First-principles data

According to r2SCAN+rVV10, the (111) surface of Sr2ScNbO6 [P21/c] has a surface energy of 1.6 J/m². At the DFT-r2SCAN level, Os(0001) [P6_3/mmc] shows a surface energy of 3.2 J/m². According to DFT-r2SCAN, Tm3CrO6(0001) [R-3] (remark: may be polar) has a surface energy of 1.7 J/m². According to DFT-r2SCAN, BaSrZr2O6(110) [Cmmm] has a surface energy of 1.3 J/m². At the r2SCAN+rVV10 level, CsCOF3(102) [P2_1/c] shows a surface energy of 0.2 J/m². At the DFT-r2SCAN level, HfZrN(10-13) [P3m1] shows a surface energy of 2.1 J/m². According to r2SCAN+rVV10, Nb3Mo3AlSn(210) [Pmm2] has a surface energy of 2.7 J/m². According to DFT-r2SCAN, gamma-ZrH(101) [P4_2/mmc] has a surface energy of 1.6 J/m². At the DFT-r2SCAN level, perovskite LuGaO3(010) [Pnma] shows a surface energy of 1.5 J/m². At the r2SCAN+rVV10 level, Cu2CdSiTe2S2(111) [Fmm2] shows a surface energy of 0.5 J/m². At the DFT-r2SCAN level, CaCu5-type YCu5(0001) shows a surface energy of 1.6 J/m². According to r2SCAN+rVV10, Ba4Ge2Te5Se3(01-1) [P1] has a surface energy of 0.3 J/m².